DFT results

1. Nb4AlTe8 in F-43m: PBE (remark: doubtful) DOS within ~0.4 eV of E_F 0.570 states/eV per atom
2. KCuF3 in Pm-3m, No. 221, gold incorporated on the copper sublattice, 14.3% Au-doped: revPBE+D3(BJ) DOS within ~0.4 eV of E_F 0.311 states/eV per atom
3. costibite (CoSbS), neutral antimony on the cobalt site, 24 atoms/cell: PBE DOS within ~0.4 eV of E_F 0.343 states/eV per atom
4. Hf3TaC2N2 in R-3m, No. 166, titanium incorporated on the hafnium sublattice (next to 6 N), 1 out of 12: PBE DOS within ~0.4 eV of E_F 0.305 states/eV per atom
5. TiNbCo4 in F-43m, No. 216: WC DOS within ~0.4 eV of E_F 1.517 states/eV per atom, spin polarization P close to the Fermi level -10.62 %, max. atomic spin moment m_s 0.397 Bohr magnetons
6. Ga3P2Sb in P3m1, No. 156, zinc incorporated on the gallium sublattice (next to 4 P), 16.7% Zn-doped: PBE DOS within ~0.4 eV of E_F 0.166 states/eV per atom
7. Ta2MoReS4Te4 in Pm, No. 6: PBEsol (remark: doubtful) DOS within ~0.4 eV of E_F 0.273 states/eV per atom
8. In4Te3 in R-3m, No. 166, chlorine incorporated on the tellurium sublattice (site 2 of 2), 16.7% Cl-doped: r2SCAN DOS within ~0.4 eV of E_F 0.339 states/eV per atom
9. Rb in P1, No. 1, neutral vacancy (site 2 of 8), 24 atoms/cell: PBE DOS within ~0.4 eV of E_F 0.902 states/eV per atom
10. Pt5Rh3 in I4/mmm, No. 139, neutral oxygen interstitial, 32 atoms/cell: r2SCAN DOS within ~0.4 eV of E_F 1.424 states/eV per atom
11. TiCo2NiSi2 in Pmc21, No. 26, aluminum incorporated on the silicon sublattice (next to 5 Co, 3 Ni, 2 Si and 2 Ti), 25% Al-doped: PBEsol DOS within ~0.4 eV of E_F 0.675 states/eV per atom
12. Sr2CuO3 in Immm, No. 71, neutral native strontium interstitial, 30 atoms/cell: r2SCAN DOS within ~0.4 eV of E_F 0.178 states/eV per atom
13. ZrTiN2 in Cmmm: WC DOS within ~0.4 eV of E_F 0.394 states/eV per atom
14. Sn2Si3C2Ge3 in P1, No. 1, indium incorporated on the tin sublattice (site 1 of 2), 1 out of 6: AM05 DOS within ~0.4 eV of E_F 0.110 states/eV per atom
15. orthorhombic PtSi in Pnma, No. 62, gallium incorporated on the silicon sublattice, 25% Ga-doped: optB88-vdW DOS within ~0.4 eV of E_F 0.215 states/eV per atom
16. NbPt2Al3 in Pmc21: PBE DOS within ~0.4 eV of E_F 0.462 states/eV per atom
17. fcc Pt, neutral vacancy, 27 atoms/cell: optB86b-vdW DOS within ~0.4 eV of E_F 1.420 states/eV per atom
18. NiCuAl2 in P4/mmm: PBE DOS within ~0.4 eV of E_F 0.238 states/eV per atom, G_H 63.11 GPa, Young's modulus (Voigt–Reuss–Hill average) 164.4 GPa, c11 181.8 GPa, c12 118.2 GPa, c13 119.7 GPa
19. In3GaSbBi3 in Pmm2, Sn substituting for In (site 2 of 3), 8.33% Sn: rev-vdW-DF2 DOS within ~0.4 eV of E_F 0.366 states/eV per atom
20. W2ReO9 in P-3m1, No. 164, tantalum incorporated on the tungsten sublattice, 25% Ta-doped: PBEsol DOS within ~0.4 eV of E_F 0.112 states/eV per atom
21. VMoN2 in P63/mmc, No. 194: r2SCAN DOS within ~0.4 eV of E_F 0.416 states/eV per atom
22. δ-AuSn, aluminum incorporated on the tin sublattice, 25% Al-doped: AM05 DOS within ~0.4 eV of E_F 0.319 states/eV per atom
23. YB6 in Pm-3m, No. 221, neutral native boron interstitial, 28 atoms/cell: r2SCAN DOS within ~0.4 eV of E_F 0.092 states/eV per atom
24. SnGe2 in P3m1, No. 156, neutral germanium on the tin site (site 2 of 2), 24 atoms/cell: r2SCAN+rVV10 DOS within ~0.4 eV of E_F 0.059 states/eV per atom
25. SnGeSi in P3m1, No. 156, bismuth incorporated on the tin sublattice (next to 4 Si), 1 out of 8: TPSS DOS within ~0.4 eV of E_F 0.200 states/eV per atom
26. HfZr2Ti2N5 in Cm, No. 8: SCAN DOS within ~0.4 eV of E_F 0.363 states/eV per atom
27. NiAg3Al6 in P-3m1, No. 164: PBE DOS within ~0.4 eV of E_F 0.287 states/eV per atom, Ag2Al3–Ni2Al3 mixing energy (P-3m1 endmembers as reference) 16.03 meV atom⁻¹
28. ordered Si1.5Ge0.5C in I-4m2, No. 119, antimony incorporated on the silicon sublattice (next to 4 C), 1 out of 15: LDA DOS within ~0.4 eV of E_F 0.228 states/eV per atom
29. SrCuP in P63/mmc, No. 194, neutral phosphorus monovacancy, 24 atoms/cell: r2SCAN DOS within ~0.4 eV of E_F 0.226 states/eV per atom
30. MoN in P63/mmc, neutral Mo vacancy (site 1 of 2), 32-atom cell: PBE (remark: doubtful: the k-mesh, or the interpolation on it, may be too coarse) DOS within ~0.4 eV of E_F 0.404 states/eV per atom
31. ordered In0.8Ga0.2Sb in R3m, No. 160: r2SCAN (remark: doubtful) DOS within ~0.4 eV of E_F 0.021 states/eV per atom
32. TiCrC2 in R-3m, No. 166: PBEsol DOS within ~0.4 eV of E_F 0.552 states/eV per atom